DFT results

We ran TPSS on ordered Mg0.5Zn0.5O in P3m1, #156 (under uniaxial strain of +3% in the [0001] direction) and found that its calculated energy gap is 1.86 eV. Experiment gives Mg0.5Zn0.5O (alloy) a band gap of 4.5 eV (film, metastable solid solution).